DFT results

- VTaC2 (space group P4mm, tetragonal), neutral antisite tantalum on the vanadium sublattice (Ta_V) (site 3 of 3), 48-atom supercell: DFT-r2SCAN D(E) averaged from about 0.4 eV below to about 0.4 eV above EF 0.429 states/eV per atom